Computed values

crystal & symmetry & system & functional & remark & result \\
\hline
cubic ordered Mg$_{0.75}$Hg$_{0.25}$Te & P$\bar{4}$3m & under 4 GPa & r²SCAN & - & mean atomic volume 31.3 Å³ per atom \\
tetragonal Ca1 Cu1 F1 Te1 & P4/nmm & - & GGA-PBEsol & - & mean atomic volume 18.3 Å³ per atom \\
TiCrN2 & P4/mmm & - & LDA & - & net magnetization 0.54 μB per atom \\
CoAuBi3 & P21/m & +2% biaxial strain in the (001) plane, other dimensions held & r²SCAN & - & wavenumber of the lowest-lying optical phonon at the Brillouin zone centre (negative if imaginary) 25.04 cm⁻¹ \\
trigonal Be3 Se5 Te1 Zn3 & P3m1 & - & r2SCAN+rVV10 & - & mean atomic volume 20.7 Å³ per atom \\
monoclinic Br4 In1 Rb1 Tl2 & P2/m & - & PET-MAD-S 1.6 (machine-learned potential) & without LO-TO splitting & ω$_{max}$(Γ) 95 cm⁻¹ \\
tetragonal Rh1 V1 Zn1 & P4/nmm & -1% (001) biaxial strain & r2SCAN+D3(BJ)-ATM & - & strain energy per atom 2.279 meV per atom; mean in-plane normal stress in the tension-positive convention -2.691 GPa \\
BiSeCl & P21/m & - & HSE06+D3(BJ) & without LO-TO splitting & ω$_{max}$(Γ) 195 cm⁻¹ \\